Computed values

* Si4CGe3 (Pm), under uniaxial strain of +1.2% in the [001] direction: PET-MAD-S 1.6 (machine-learned potential) volume per atom 18.6 A^3/atom
* TaBi2SbO10 (P4mm), P = 4.5 GPa: PET-OMat-S (machine-learned potential) volume per atom 19.6 A^3/atom
* ordered SnS0.6Se1.4 (Cm): PBE+D3(BJ) volume per atom 24.7 A^3/atom
* GaAl2PAs2 (I-4m2), P = 2 GPa: GFN1-xTB (tight binding) volume per atom 21.6 A^3/atom
* HfSnC2O8 (I-4m2), P = 1.5 GPa: PBEsol volume per atom 9.2 A^3/atom
* Hf4CO3 (Pmmm): MACE-MPA-0 (machine-learned potential) volume per atom 12.0 A^3/atom
* ordered Mg0.75Zn0.25O (P-6m2): PBE volume per atom 11.5 A^3/atom
* GeSiN2O (Cm): PET-MAD-S 1.6 (machine-learned potential) volume per atom 12.9 A^3/atom